DFT results

Ge4S2SeTe [Cm]; DFT-PBEsol; Debye temperature from elastic constants 255.5 K
Al2PSb [R3m]; DFT-HSE06; computed smallest direct gap 1.236 eV